Simulation summary

| Compound | Space group | Case | Method | Remark | Result |
|---|---|---|---|---|---|
| SrNiGe3 | I4mm | Co substituting for Ni, 1 in 5 | rVV10 | - | mean density of states in a window of roughly ±0.4 eV centred on EF 0.361 states/eV per atom |
| AlNi₂Nb | P6₃/mmc | cadmium-on-aluminum substitution (Cd_{Al}), 1 in 8 | DFT-PBEsol | doubtful: the average over energy may be far from the value at the Fermi level itself, and can even change the other way | mean density of states in a window of roughly ±0.4 eV centred on EF 0.600 states/eV per atom |
| Ni₂CoV₂Si₄ | P3m1 | - | DFT-PBEsol | - | mean density of states in a window of roughly ±0.4 eV centred on EF 0.673 states/eV per atom; near-EF spin polarization 15.92 %; largest atomic spin magnetic moment 0.529 Bohr magnetons |
| Ca2Hf3ZrIr4 | C222 | - | MS2 | - | mean density of states in a window of roughly ±0.4 eV centred on EF 0.606 states/eV per atom |
| Co₄HfY | F-43m | - | MS-PBEl | - | mean density of states in a window of roughly ±0.4 eV centred on EF 0.640 states/eV per atom; near-EF spin polarization -6.20 %; largest atomic spin magnetic moment 1.105 Bohr magnetons |
| Pt₉Ti₂Ge | P4/mmm | gold-on-platinum substitution (Au_{Pt}) (site 1 of 4), 1 in 18 | DFT (r2SCAN) | - | mean density of states in a window of roughly ±0.4 eV centred on EF 0.542 states/eV per atom |
| Ni₃CoFe₂ | Cmmm | neutral cobalt-site vacancy (V_{Co}), 36-atom cell | hybrid DFT (HSE06) | - | mean density of states in a window of roughly ±0.4 eV centred on EF 0.303 states/eV per atom; near-EF spin polarization -26.65 %; M_tot per cell 59.66 Bohr magnetons; largest atomic spin magnetic moment 3.373 Bohr magnetons |
| NiSrSi₃ | I4mm | - | optB88-vdW | - | mean density of states in a window of roughly ±0.4 eV centred on EF 0.330 states/eV per atom |